Computed values

At the DFT-LDA level, SnGeSi4O12 (C2) (remark: doubtful: it includes the strain energy of another functional's geometry) shows a formation energy referenced to the C2 phases of GeSi2O6 and SnSi2O6 of 1.339 meV/atom.